KBiCuBr6 (space group C2) was studied in r2SCAN+rVV10, where its energy separation to the next valence band of the same spin equals 0.01 eV. Within r2SCAN+U, GaCrRuO6 (space group P42nm) is found to have an energy separation to the next valence band of the same spin of 0.05 eV. Tl2In2CrCl6 (space group C2/m) was studied in r2SCAN+U+rVV10, where its energy separation to the next valence band of the same spin equals 0.41 eV. Within r2SCAN+rVV10, OsBrCl4 (space group P-1) is found to have an energy separation to the next valence band of the same spin of 0.00 eV.